DFT results

Y2RuCo, (110) thin film, approximately 7 Å thick; HSE; net magnetic moment μ: 0.41 μ_B/atom
H2MnOCl2 (Pnma), (100) surface, 4.4 Å film; PBEsol+SOC; net magnetic moment μ: 0.83 μ_B/atom
Fe2RhAu, (100) thin film, thickness ≈ 8 Å, indexed as {110} in the underlying tetragonal cell, Ag substituted for the outermost Au; vdW-DF-C09; net magnetic moment μ: 1.68 μ_B/atom
Sc2CoGa (Fm-3m); SOGGA (remark: not the ground state); net magnetic moment μ: 0.05 μ_B/atom